Calculated properties

Q: What does GGA-PBE give for Zr2GeSiO8 (space group #6)?
A: The me* is 0.50 mₑ.

Task: estimate the MACE-MPA-0 (machine-learned potential) result for CoNi3Al4Si4 (space group #8) (2 + 2 superlattice).
Answer: ΔEf -0.49 eV/atom